InCrS3 (Cmc21), isolated sheet, 1-layer by MS1 → E_vac − E_VBM 6.48 eV
FeRhNi2 (P4/mmm), Cu-for-Fe substitution (Cu(Fe)), x_Cu = 25% by r²SCAN-L → near-Fermi-level density of states (DOS, window half-width ≈ 0.4 eV) 1.006 states/eV per atom, spin polarisation in the vicinity of the Fermi level -20.63 %, M_tot per cell 16.27 Bohr magnetons, highest spin magnetic moment among all atomic sites 2.912 Bohr magnetons